Simulation summary

amorphous Ge0.3333O0.6667, Hf replacing Ge, site-to-site average by HSE06 hybrid DFT (remark: this method failed its lab check; a learned potential made the glass) => donor level (0/+1) above Ev 0.86 eV, donor level (0/+1) below Ec 4.36 eV
amorphous Ta0.2857O0.7143, Hf replacing Ta, site-to-site average by r2SCAN meta-GGA (remark: the same calculation in HSE06 failed its lab check; a learned potential made the glass) => acceptor level (-1/0) above Ev 0.23 eV, double acceptor level (-2/-1) above Ev 3.81 eV